{"formula": "Hf2ZrS3Se3", "sg": "P31m", "case": "sheet, 3 layers", "xc": "HSEsol+SOC", "remark": "doubtful", "ionization potential [eV]": 6.25}
{"formula": "Ta2RuAl3", "sg": "P63/mmc", "xc": "r2SCAN+SOC", "remark": "doubtful: it includes the strain energy of another functional's geometry", "formation energy [eV per atom]": -0.50}
{"formula": "In3Ga5P5As3", "sg": "Pmm2", "case": "neutral P vacancy (site 1 of 5), 32-atom cell, from the pure elements", "xc": "PBEsol", "formation energy [eV]": 2.57}
{"formula": "FePd3Au", "sg": "C2/c", "case": "(001) surface, 4.5 Å film", "xc": "PBEsol", "net magnetic moment [μB per atom]": 0.84}
{"formula": "Co2FeAl", "sg": "Fm-3m", "case": "Cu substituting for Fe, 1 in 8", "xc": "PBEsol", "density of states within about 0.4 eV of the Fermi level [states/eV per atom]": 0.519, "spin polarisation near the Fermi level [%]": -6.87, "net spin moment of the cell [μB]": 33.89, "largest spin moment on one atom [μB]": 2.731}
{"formula": "Li4Bi4Se3S", "sg": "Cm", "xc": "BLYP", "remark": "doubtful: it includes the strain energy of another functional's geometry", "energy of mixing from LiBiS and LiBiSe in the P21/m structure [meV/atom]": 0.785}
{"formula": "BaZn2Si2", "sg": "I4/mmm", "xc": "r2SCAN-L", "density of states within about 0.4 eV of the Fermi level [states/eV per atom]": 0.180}
{"formula": "Zn2Si2P3As", "sg": "C2", "case": "Sb substituting for As, 1 in 4", "xc": "MACE-MPA-0 (machine-learned potential)", "substitution energy [eV]": 0.83}
{"formula": "Zn5SSe3Te", "sg": "R3m", "xc": "MACE-MPA-0 (machine-learned potential)", "lowest optical phonon at the zone centre (negative if imaginary) [cm⁻¹]": 31.80}
{"formula": "TiAgAl2", "sg": "P4mm", "case": "(110)-oriented surface, 10.5 Å film", "xc": "HSE06", "density of states within about 0.2 eV of the Fermi level [states/eV per atom]": 0.422}
{"formula": "IrRu8", "sg": "I4/mmm", "xc": "PBEsol", "lattice constant a [Å]": 8.009, "lattice constant c [Å]": 3.773, "density [g/cm³]": 13.73, "mean distance to the nearest neighbour [Å]": 2.657, "mean distance from Ru to its 12 nearest neighbours [Å]": 2.668}
{"formula": "YbOs2", "sg": "P6_3/mmc", "case": "tantalum atom occupying an ytterbium lattice site (TaYb), 1 in 12", "xc": "rMS-RPBEl", "remark": "doubtful: it includes the strain energy of another functional's geometry", "substitution energy [eV]": 0.05}
{"formula": "NbMo3S3Se5", "sg": "Cm", "case": "chlorine atom occupying a sulfur lattice site (ClS) (next to 2 Mo and 1 Nb), 1 in 6", "xc": "r2SCAN+rVV10", "remark": "doubtful: it includes the strain energy of another functional's geometry", "substitution energy [eV]": -0.43}
{"formula": "ScCuSe2", "sg": "P3m1", "case": "(11-20)-oriented surface, 11.7 Å film", "xc": "PBEsol", "calculated smallest direct gap [eV]": 1.064}
{"formula": "InAl4As3Sb2", "sg": "Imm2", "case": "(010)-oriented surface, 8.4 Å film", "xc": "HSE12s", "ionization potential [eV]": 5.35}
{"formula": "PdNiSn", "sg": "P2_1/m", "xc": "PET-OMat-S (machine-learned potential)", "bulk modulus [GPa]": 126}
{"formula": "Ni3Ge", "sg": "I4/mmm", "case": "(100)-oriented surface, 3.6 Å film", "xc": "LDA", "remark": "doubtful: it includes the strain energy of another functional's geometry", "surface energy [J/m²]": 2.40}
{"formula": "Fe4Ni5", "case": "slab cut parallel to the (100) plane, about 11 Å thick ({110} on the underlying cubic axes)", "xc": "HISS", "remark": "doubtful: the run may have ended in a false, metastable or unconverged electronic or spin state", "density of states within about 0.2 eV of the Fermi level [states/eV per atom]": 0.156, "spin polarisation near the Fermi level [%]": 13.27}
{"formula": "YNi2Zn3", "sg": "P6/mmm", "xc": "r2SCAN", "lattice constant a [Å]": 5.088, "lattice constant c [Å]": 4.024}
{"formula": "L12 ZrAl3", "xc": "r2SCAN+SOC", "density of states within about 0.4 eV of the Fermi level [states/eV per atom]": 0.403}
{"formula": "Ag2HgSiS3Te", "sg": "Cm", "case": "(010)-oriented surface, 4.0 Å film", "xc": "r2SCAN", "calculated band gap [eV]": 1.59}
{"formula": "Ca2LaIr", "sg": "Pnma", "xc": "HSE12s", "density of states within about 0.4 eV of the Fermi level [states/eV per atom]": 0.661}
{"formula": "TiNb4C4", "sg": "I4/m", "xc": "r2SCAN", "formation energy [eV per atom]": -0.79}
{"formula": "YCr2O6", "sg": "P-31m", "xc": "r2SCAN", "lattice constant a [Å]": 4.932, "lattice constant c [Å]": 4.802}